Formula, Symmetry, Case, Theory, Result, measured
Al₃TiCo, P3m1, -, PBEsol, density 4.033 g/cm³; mean distance to the nearest neighbour 2.512 Å; lattice constant a 4.114 Å; lattice constant c 5.273 Å; mean distance from the Ti site to its 11 nearest neighbours 2.695 Å, -
BeZnSeTe, R3m, +2% uniaxial strain along [0001], PBEsol, transverse speed of sound in a polycrystal 2.566 km/s; elastic Debye temperature 301.4 K, -
WTiGe, R3m, -, PW91, density of states within about 0.2 eV of the Fermi level 1.065 states/eV per atom; mean Fermi velocity 2.859 10⁵ m/s, -
GaP, -, at 1 GPa, vdW-DF2, calculated smallest direct gap 1.951 eV, GaP (F-43m) at ambient pressure: smallest direct gap 2.74 eV (gap at the Γ point)